| Crystal | Space group | Case | Functional | Remark | Result |
|---|---|---|---|---|---|
| SnGe3SeTe3 | Pm | -1.5% biaxial strain in the (001) plane, other dimensions held | rVV10 | - | strain energy Es 3.175 meV atom⁻¹; mean in-plane stress σ∥ (positive = tensile) -1.171 GPa |
| GeSi₂ | #164 | (0001) biaxial strain, ε = -3% | GFN1-xTB (tight binding) | - | strain energy Es 23.07 meV atom⁻¹; mean in-plane stress σ∥ (positive = tensile) -5.616 GPa |
| Si₂N₂O | #36 | (001) biaxial strain, ε = +1.5% | PBEsol | - | strain energy Es 5.555 meV atom⁻¹; mean in-plane stress σ∥ (positive = tensile) 5.236 GPa |
| AlAs | - | +1.5% (110) biaxial strain, out-of-plane dimension fixed | r²SCAN | - | strain energy Es 5.798 meV atom⁻¹; mean in-plane stress σ∥ (positive = tensile) 2.624 GPa |
| Ba4Ge3O10 | I4/mmm | +1.5% uniaxial strain along [110] | r²SCAN | - | strain energy Es 2.301 meV atom⁻¹; longitudinal stress in uniaxial tension (+) or compression (−) 3.684 GPa |
| Si₂CGe | #25 | uniaxially strained by -2.25% along [010] | optB86b-vdW | doubtful | strain energy Es 4.155 meV atom⁻¹ |
| SiSn | P-6m2 | +1.6% biaxial strain in the (0001) plane | MACE-MPA-0 (machine-learned potential) | - | strain energy Es 4.756 meV atom⁻¹; mean in-plane stress σ∥ (positive = tensile) 1.659 GPa |
| ordered Hf₀.₅Ti₁.₅SiC₃ | #156 | (0001) biaxial strain, ε = +0.75% | r²SCAN | - | strain energy Es 1.487 meV atom⁻¹; mean in-plane stress σ∥ (positive = tensile) 2.493 GPa |
| HfS₃ | #11 | uniaxially strained by -4.5% along [010] | r2SCAN+rVV10 | - | strain energy Es 23.12 meV atom⁻¹; longitudinal stress in uniaxial tension (+) or compression (−) -8.238 GPa |
| SnScIO₆ | #149 | +2.4% (0001) biaxial strain, out-of-plane dimension fixed | PBEsol | - | strain energy Es 14.24 meV atom⁻¹; mean in-plane stress σ∥ (positive = tensile) 6.464 GPa |
| ordered PbS₀.₈Te₀.₂ | #166 | (112̄0) biaxial strain, ε = +1% | r²SCAN | - | strain energy Es 1.709 meV atom⁻¹; mean in-plane stress σ∥ (positive = tensile) 0.958 GPa |
| Mo₈W | #139 | +3.6% (100) biaxial strain, out-of-plane dimension fixed | EAM (force field) | - | strain energy Es 74.71 meV atom⁻¹; mean in-plane stress σ∥ (positive = tensile) 19.24 GPa |